Computed values

Calculations on interstitial H near the interface of SiO2 on the polar faces of 4H-SiC (4.1 Å into the amorphous SiO2 from interface 2, the C face, (000-1), of 4H-SiC against SiO2, bonded to 1 O at charge +1, bonded to 1 Si at charge -1) with TASK (remark: one site in one model; a metastable level in HSE06; the same calculation in HSE06 missed its lab check) yield a transition level above valence band of 4H-SiC (0/-1) of 1.87 eV.